One impact of a neutral 25 eV Ar atom on TiN(111), with a full layer of O in the places of the next N (along the normal, straight-in line passing 0.46 Å from O (z = +0.9 Å) and 1.34 Å from Ti (z = 0), z from the top, slab at 0 K) was studied in r2SCAN molecular dynamics (remark: not checked against measurements; one trajectory, not a mean), where its final number of broken substrate bonds equals 0.00.
Within HSE06-D3(BJ)//r2SCAN+rVV10, the etch step *SnF2 + HCl(g) → *SnF2-Cl + H (on 1 O) (HCl splitting its H-Cl bond) on fluorinated rutile SnO₂(110) with 4.7 terminal and 4.7 bridging F per nm² (initial Sn coordination: O at 2.02, O at 2.02, O at 2.03, O at 2.03, F at 2.08, F at 2.08 Å, lateral cell area 1.29 nm²) (remark: sensitive to the slab's thickness) is found to have a calculated band gap of the thin slab before the reaction step, including surface states of 3.25 eV, an E_HOMO (slab, before reaction, vs. vacuum) of -10.97 eV, a pre-reaction lowest unoccupied energy level of the slab with respect to vacuum of -7.72 eV, a calculated electronic band gap of the thin slab in the transition structure, with surface states included of 2.10 eV and a calculated thin-slab band gap including surface states with the products adsorbed of 1.85 eV.